When one He atom in glassy HfAl<sub>2</sub>O<sub>5</sub> is calculated with transition-state theory on PBE0-D3(BJ) on r²SCAN+rVV10 geometries (remark: not checked against measurements; a learned potential made the glass; uncertain by an order of magnitude or more; a real film may be far more permeable), the base-10 logarithm of the dilute-gas permeability P in mol/(m s Pa) at 25 °C, median across 5 cells is -41.0, the base-10 logarithm of the dilute-gas permeability P in mol/(m s Pa) at 200 °C, median across 5 cells is -30.8 and the base-10 logarithm of the dilute-gas permeability P in mol/(m s Pa) at 400 °C, median across 5 cells is -25.7.
We ran r²SCAN+rVV10 on rescaled rev-vdW-DF2 geometries on atomic Cl on the Ir(100) surface (1.7 Cl atoms/nm², most stable site) (remark: the same calculation in rev-vdW-DF2 missed its lab check on pure metals; the real surface reconstructs, unlike this one) and found that its adsorption energy (Cl taken from gaseous HCl minus ½ H2, negative if exothermic) is -1.36 eV.
We ran DD-RSH-CAM on gallium at the zirconium position in ferroelectric orthorhombic zirconium dioxide (remark: this charge state isn't settled) and found that its nearest-neighbour Ga–O distance, charge state +1 is 1.86 Å, its gallium displacement from the lattice site in the +1 charge state is 0.42 Å, its nearest-neighbour Ga–O distance, charge state -1 is 1.95 Å, its gallium displacement from the lattice site in the -1 charge state is 0.19 Å, its nearest-neighbour Ga–O distance, charge state -3 is 2.14 Å and its gallium displacement from the lattice site in the -3 charge state is 0.17 Å.
We ran harmonic transition-state theory on r²SCAN+rVV10//rev-vdW-DF2 on the reaction Mo(CH3NCH2)(N(CH3)2)* → Mo(N(CH3)2)* + CH3NCH2* on Mo(111) (remark: the same calculation in rev-vdW-DF2 missed its lab check on barriers) and found that its log10 of the forward rate constant in s⁻¹ at 200 °C is 5.9, its log10 of the forward rate constant in s⁻¹ at 300 °C is 7.2, its log10 of the forward rate constant in s⁻¹ at 400 °C is 8.2 and its lg(k<sub>rev</sub>/s⁻¹) at 300 °C, site-normalised, unit coverages is 6.6.
We ran CCSD(T)//PBE0-D3(BJ) on the gas-phase reaction Al(C2H5)2(EtCp) → Al(C2H5)2(CH3) + cyclo[C(CH2)CHCHCHCH] (remark: not checked against measurements) and found that its enthalpy of reaction at 298 K is 148.4 kJ/mol.
When fluorine at the oxygen position in fluorite cerium dioxide is calculated with HSE06 (remark: a further charge may be stable; this method missed its lab check), the highest stable charge state is 1 e and the lower limit of the stable charge states is 0.00 e.
We ran r²SCAN on a Zn atom (bonded to 4 O at 1.92 to 2.05 Å) in amorphous In-Zn oxide (In:Zn = 1:3) (defect-free, quenched sample 3) (remark: such values missed their lab check; a learned potential made the glass) and found that its QCC C_Q for Zn-67 is 27.1 MHz and its quadrupolar asymmetry parameter η<sub>Q</sub> is 0.48.
We ran LAK ΔSCF on r²SCAN geometries on an O atom (of a hydroxyl; neighbours Zn at 2.06 Å (which has 5 O), Ga at 2.08 Å (5 O), In at 2.12 Å (6 O); H at 0.997 Å; 1.0 Å from the defect) at interstitial H (charge +1; as a hydroxyl; nearest metals Zn at 2.5 Å, Ga at 2.5 Å, In at 2.6 Å, Ga at 2.7 Å and In at 2.8 Å) in amorphous multicomponent oxide with In, Ga and Zn cations in a mole ratio of 2:1:1 (remark: a learned potential made the glass; without the cell's charged background, about 0.2 eV higher per unit of positive charge) and found that its E<sub>B</sub>(O 1s) − ⟨E<sub>B</sub>(O 1s, defect-free film)⟩ is 1.72 eV.
We ran r²SCAN-D4//ωB97X-D3(BJ) on gaseous CoI(CO) (name: carbonyliodocobalt) (remark: not checked against measurements) and found that its adiabatic electron affinity (EA_a) is 2.07 eV.
When the reaction Al-O + CH3OH → Al-OCH3 + H-O of one molecule with one Al-O bond in glassy Al<sub>2</sub>O<sub>3</sub> (at one 1.73 Å bond picked for a low transition state, with the attacked Al bonded to 4 O, and the leaving O to 3 Al at angles of 127° and 134° to the bond) is calculated with PBE0-D3(BJ) on r²SCAN+rVV10 geometries (remark: a learned potential made the glass; the attacked bond doesn't fully break), the theoretical zone-centre energy gap of the cell at the reaction's saddle point is 6.35 eV and the theoretical E<sub>g</sub>(Γ) of the product cell is 6.08 eV.
We ran r²SCAN on cobalt at the aluminum position in AlIr (Pm-3m) and found that its defect relaxation volume (216-site supercell) is -1.4 Å3, its separation between the defect atom and its nearest Ir neighbour is 2.62 Å, its net atomic charge of the Co defect atom from Bader analysis is 0.52 e and its Co defect site moment along the supercell's total magnetic moment is 2.04 μ_B.
When the gas-phase electron-impact dissociative ionization GeCl(OH) + e⁻ → Cl⁺ + Ge(OH) + 2e⁻ is calculated with CCSD(T)//ωB97X-D3(BJ) (remark: not checked against measurements), the thermodynamic energy threshold E<sub>thr</sub> at 0 K is 17.15 eV.
We ran r²SCAN+rVV10 on Ti grown pseudomorphically on Al(100) and found that its biaxial misfit strain relative to fcc (100) at equal atomic volume (tensile positive) is -2.6 %.
We ran transition-state theory on rev-vdW-DF2//r²SCAN+rVV10 on iodoethane adsorbed on W (110), bare (1.13 nm² cell) (remark: this method missed its lab check on desorption) and found that its Arrhenius E<sub>des</sub> for intact molecular desorption at 250 °C is 1.25 eV, its log10(k<sub>des</sub>/s⁻¹) for molecular desorption at 150 °C is 1.4, its log10(k<sub>des</sub>/s⁻¹) for molecular desorption at 250 °C is 4.3, its log10(k<sub>des</sub>/s⁻¹) for molecular desorption at 350 °C is 6.2 and its log10(k<sub>des</sub>/s⁻¹) for molecular desorption at 450 °C is 7.6.
We ran HSE06 on arsenic at the oxygen position in monoclinic hafnia (P2<sub>1</sub>/c) (in its lowest form at each charge) (remark: not checked against measurements) and found that its (+1/-1) transition level above the valence band is 3.56 eV, its pressure coefficient of the energy separation from the VBM up to the (+1/-1) level is -5 meV/GPa and its d[E<sub>C</sub> − ε(+1/-1)]/dP is 6 meV/GPa.
We ran r²SCAN+rVV10 on an adatom of S on free-standing monolayer SnS (puckered) (remark: one charge is never the lowest in HSE06 (negative U); such values missed their lab check) and found that its (-1/-2) double acceptor level above the valence band is 1.54 eV, its (-1/-2) double acceptor level below the conduction band is 0.33 eV and its position of the -1/-2 defect transition level relative to E<sub>vac</sub> is -3.42 eV.